Computed values

Crystal; Space group; System; Functional; Remark; Result
hfac* + N2H4* → Hhfac* + NH2NH* on Rh(111); -; Hhfac: hexafluoroacetylacetone (enol), hfac: hexafluoroacetylacetonate; optB88-vdW//rev-vdW-DF2; "the same calculation in rev-vdW-DF2 missed its lab check; the saddle has no imaginary mode on a rigid slab; a lower minimum lies just before the saddle; the top lies below the separated reactants or products"; reaction barrier referenced to the separately adsorbed reactants -0.13 eV
free-standing wurtzite (P6_3mc) AlN(0001) slab with 10 cation layers; -; (2×2) surface cell, OH⁻ on the positive face and H⁺ on the negative face, 3 of each added per 33 Å²; one-shot HSE06 on r²SCAN+rVV10 orbitals and geometries; not checked against measurements; "E_surf (mean of both faces, relative to the crystal and free H2O at 0 K) 0.0 J/m²; energy above the bulk hexagonal wurtzite phase (P63mc) plus free H2O at 0 K -1.5 meV per cation"
NiSi; No. 62; sulfur dopant on a nickel site (S_Ni); LAK + defect scattering theory; not checked against measurements; average residual resistivity per at.% over crystal directions, dilute limit 29.6 μΩ cm per at.%
Al2O3 (amorphous, 7.2 surface OH per nm²); -; "F atom (in F5Mo; bonded to Mo; one of 4 alike) of reacted MoF6 (split into F5MoO (with O from the slab, with no bond to the surface) and F (on Al)), at a coverage of 0.90/nm²"; HSE06 ΔSCF on r²SCAN+rVV10 geometries; "its lab check passed, but had no case like this; one small patch, and a learned potential made the glass; the surface is metastable, as it has a lower form; includes a rearrangement of the slab; other products may be lower"; F 1s XPS peak position on a binding-energy scale zeroed at the adsorbate-free surface's vacuum level and calibrated with one measured line 690.53 eV
tetragonal SrTiO3; No. 140; oxygen–strontium divacancy (V_O–V_Sr), charge +1, spin 1/2, on the O site with 4 Sr and 2 Ti at a mean 2.49 Å, about C1 symmetry, nucleus: O with 2 Ti at 1.86 to 1.95 Å and 3 Sr at 2.76 to 2.84 Å, 2.68 Å from the atom with the most spin; r²SCAN on HSE06 geometries; "this charge is never the stable one; some of the distortion may be the host's own; in a test radical the isotropic part was over 25% off the all-electron value"; "a_iso(¹⁷O) -3.07 MHz; axial component of the ¹⁷O hyperfine tensor, (A∥ − A_iso)/2 -3.90 MHz"
a-WO3 vs. a-HfO2 substrate pair (the former modeling W native oxide with 4.1 OH/nm², the latter with 6.7 OH/nm²); -; "initial uptake of MoO2Cl2 after the inhibitor acetylacetone (enol) (100 Pa; a layer with a one-molecule gap in each cell wherever it stays), under 10 Pa of precursor"; transition-state theory on HSE06-D3(BJ)//r²SCAN+rVV10 (no better than guessing on published processes); "r2SCAN+rVV10 missed its lab check on sticking probabilities; first steps on ideal surfaces, not a film's selectivity; one patch of a glass that a learned potential made; the limits are for a further step that takes 1 s or no time; this approach missed its lab check on selectivity; uptake on HfO2 is rough; uptake on oxidised W is rough"; "log₁₀ of uptake rate on oxidized W over HfO2 (lower limit, 250 °C) -1.9; upper limit of log10 of the uptake rate on oxidized W over that on HfO2 at 250 °C -0.1"
amorphous HfO2 with 6.7 F/nm²; -; reaction Hf(CH3)2* + F* + Al(CH3)3(g) → Hf(CH3)3* + AlF(CH3)2(g) at a top Hf atom (originally bonded to 5 F and 1 O), simulation cell with a 1.19 nm² cross-section parallel to the surface; ωB97M-V//r²SCAN+rVV10; "not checked against measurements; a state may be metastable; one patch of a glass that a learned potential made; the surface is metastable, as it has a lower form"; ligand uptake energy (negative = exothermic) 0.59 eV
Si; No. 227; ordered alloy formed by replacing 1 out of every 16 Si atoms with Be, charge-neutral Si15Be cell with F-43m symmetry, sheared on the (111) plane in the [11-2] direction, remaining stresses relaxed to zero; DFT-PBEsol; -; "shear force per unit deformed area at 1.4% shear strain 0.48 GPa; shear force per unit deformed area at 3.5% shear strain 1.09 GPa; shear force per unit deformed area at 7% shear strain 2.16 GPa; shear force per unit deformed area at 10.5% shear strain 3.16 GPa; shear force per unit deformed area at 14% shear strain 4.22 GPa; shear force per unit deformed area at 17.5% shear strain 5.02 GPa"
SiH2OH(ads) → SiH2(ads) + OH(ads) on hexagonal MoSi2(10-11) (Si termination); -; -; harmonic transition-state theory on r²SCAN+rVV10//rev-vdW-DF2; the same calculation in rev-vdW-DF2 missed its lab check on barriers; log10(k_rev/s⁻¹) at 300 °C, per site at unit coverages 9.2
a free-standing (101) film of 7 cation layers cut from rutile (P42/mnm) GeO2; -; bare; one-shot HSE06 on r²SCAN+rVV10 orbitals and geometries; not checked against measurements; "E_surf (mean of both faces) 1.6 J/m²; E − E_bulk(rutile, P42/mnm) 330.7 meV per cation"
5-layer stack of H-MoTe2 in AbA BcB CaC AbA BcB stacking; -; stacking listed bottom to top, anions in uppercase; optB86b-vdW; not checked against measurements; "valence band maximum with respect to the top-surface vacuum level -5.029 eV; conduction-band minimum (CBM) measured from the upper-surface vacuum level -4.254 eV"
otherwise bare Si(001)-2×1 with a single-atomic-layer Ge termination; -; "reaction SiCl3* → SiCl2* + Cl* (decomposition of an adsorbed fragment; the group's Cl moves to a surface Ge atom that is two bonds from its site, and its Si atom bonds to a surface Ge atom that is two bonds from its site) at the two atoms of one dimer (Ge-SiCl3 and Ge-Cl), cell cross-section 2.36 nm² parallel to the surface"; rev-vdW-DF2//r²SCAN+rVV10; "not checked against measurements; a state with two lone dangling bonds may have a lower, spin-polarized form"; energy change of the reaction 0.53 eV
2H-MoS2; No. 194; molybdenum monovacancy (V_Mo), net magnetization 0 μB (q = 0), 1 μB (q = -1); DFT-HSE06; "the spin is unsure; may be a broken-symmetry spin state"; "(0/-) defect level above the top of the valence band 0.16 eV; (0/-) defect level below the bottom of the conduction band 1.17 eV"
the gas-phase ion-pair formation e⁻ + SeO(OH)2 → SeO(OH)⁺ + OH⁻ + e⁻; -; -; PBE0-D3(BJ)//ωB97X-D3(BJ); not checked against measurements; thermodynamic threshold energy at 0 K 10.31 eV
amorphous In-Ga-Zn oxide (In:Ga:Zn = 1:3:2); -; "O atom (neighbours Ga at 1.92 Å (which has 4 O), Ga at 1.93 Å (4 O), In at 2.14 Å (5 O); 2.51 Å from the defect) at an O vacancy (charge +2; the missing O was bonded to 1 In and 3 Ga; nearest metals Ga at 2.2 Å, In at 2.3 Å, Ga at 2.5 Å, Ga at 2.6 Å and Ga at 3.0 Å)"; LAK on r²SCAN geometries; "such values missed their lab check; a learned potential made the glass"; "¹⁷O quadrupolar coupling constant C_Q 5.18 MHz; asymmetry parameter η of the electric field gradient tensor 0.56"
In dangling bond (backed by two As and one O) with added H near the interface of HfO2 on In-terminated InAs(001); -; InAs side, 0.2 Å from interface 1, i.e. the upper (001) face of InAs with cation termination meeting HfO2; DFT-HSE06; "one site in one model; a lower structure may be missing; not checked against measurements"; "binding energy (positive if bound) relative to interstitial H 7.1 Å into the InAs (Fermi level at the VBM of InAs) -0.27 eV; binding energy (positive if bound) relative to interstitial H 7.1 Å into the InAs (Fermi level at mid-gap of InAs) -0.02 eV; binding energy (positive if bound) relative to interstitial H 7.1 Å into the InAs (Fermi level at the CBM of InAs) 0.22 eV"